DFT results

gaseous WH2Cl4 (name: tetrachlorodihydridotungsten) was studied in ωB97X-D3(BJ), where its maximum Cl–W–H valence angle equals 142 ° and its θ_H-W-H equals 61 °.